Calculated properties

HSE06+D3(BJ) predicts that a two-dimensional structure of Ni2SnTe2 (two layers, turned 180°, Te over Te) has an E_vac − EF of 5.1 eV.